At the MS2 level, orthorhombic InAlPAs (Pmm2) (under uniaxial strain of +1% in the [100] direction) shows an electron effective mass of 0.30 m_0.
At the GFN1-xTB (tight binding) level, SnSi6C7 (R3m) (+1% biaxial strain in the (11-20) plane) (remark: doubtful) shows an electron effective mass of 0.75 m_0.
At the r²SCAN+rVV10 level, orthorhombic ordered Sn$_{0.5}$Si$_{0.5}$O$_2$ (Cmmm) shows an electron effective mass of 0.30 m_0.
According to GGA-PBEsol, rhombohedral Al$_2$InGaO$_6$ (R3) (2 GPa) has an electron effective mass of 0.29 m_0.
At the r²SCAN level, trigonal Pb$_4$Nb$_2$O$_9$ (P$\bar{3}$m1) (8 GPa) shows an electron effective mass of 0.59 m_0.
According to GGA-PBE, trigonal LaAlP$_2$ (P3m1) has an electron effective mass of 0.19 m_0.
According to GGA-PBE, tetragonal Ba$_2$ZrHfO$_6$ (P4/mmm) has an electron effective mass of 0.48 m_0.
According to rev-vdW-DF2, Ge8SSe7 (Cm) (+1.6% biaxial strain in the (001) plane) has an electron effective mass of 0.27 m_0.
At the GGA-PBEsol level, Ba1 Hf2 O6 Sr1 (P4/mmm, No. 123) (uniaxial strain ∥ [110]: +2.4%, transverse dimensions constant) shows an electron effective mass of 0.47 m_0.
At the GGA-PBEsol level, tetragonal Sr$_2$ZrHfO$_6$ (P4mm) shows an electron effective mass of 0.57 m_0.
According to PBE+D3(BJ), W3MoS8 (Imm2) (remark: doubtful) has an electron effective mass of 0.55 m_0.
At the r²SCAN level, bixbyite In$_2$O$_3$ (Ia$\bar{3}$) (ε$_{biax}$ = -3% in the (001) plane, all other strains zero) shows an electron effective mass of 0.22 m_0. In experiments on unstrained In2O3 (Ia-3), the electron mass is 0.3 m_e (crystalline).
At the GGA-PBE level, orthorhombic GeSi$_2$O$_6$ (C222) shows an electron effective mass of 0.54 m_0.
According to GGA-PBEsol, tetragonal Ba$_2$TiSnO$_6$ (P4/mmm) (biaxially strained by -0.8% in the (100) plane) (remark: doubtful) has an electron effective mass of 0.65 m_0.
According to r²SCAN+D3(BJ), InAl3O6 (R-3) has an electron effective mass of 0.39 m_0.
According to DFT-LDA, wurtzite GaAs has an electron effective mass of 0.03 m_0. In the lab, GaAs (F-43m) shows an electron mass of 0.068 m_e (Γ valley).
At the GGA-PBEsol level, rhombohedral ordered Ga$_{0.8}$In$_{0.2}$N (R$\bar{3}$m) (biaxially strained by -1% in the (0001) plane) shows an electron effective mass of 0.23 m_0.
At the GGA-PBE level, trigonal ordered ZnS$_{0.875}$Se$_{0.125}$ (P3m1) shows an electron effective mass of 0.17 m_0.
According to RPBE, rhombohedral HgB$_2$TiO$_6$ (R$\bar{3}$) has an electron effective mass of 1.07 m_0.
At the GGA-PBEsol level, tetragonal Pb$_2$ZrTiO$_6$ (P4/mmm) (with the lattice vectors of Ba$_2$ZrTiO$_6$) shows an electron effective mass of 0.27 m_0.
At the GGA-PBE level, ScCu2InO4 (P-3m1) (+1% uniaxial strain along [1-100]) shows an electron effective mass of 0.48 m_0.
According to r²SCAN+D3(BJ), Se (P3121) (+2% uniaxial strain along [11-20], other dimensions held) (remark: doubtful: it relaxed to a cell whose proportions differ from the given one's by over 8%) has an electron effective mass of 0.23 m_0.
At the vdW-DF-cx level, trigonal CaH$_{12}$O$_6$Br$_2$ (P321) (under uniaxial strain of +0.5% in the [0001] direction) shows an electron effective mass of 0.40 m_0.
According to rSCAN, hexagonal WMoSe$_2$Te$_2$ (P$\bar{6}$m2) (ε$_{biax}$ = +1.5% in the (0001) plane, all other strains zero) (remark: doubtful: the gap is so narrow that the bands may be inverted) has an electron effective mass of 0.63 m_0.